HSE06 gives tetragonal LuZrTi₂P₂ in I4mm, tetragonal (under biaxial strain of +0.75% in the (001) plane) a volume of 17.2 Å³/atom.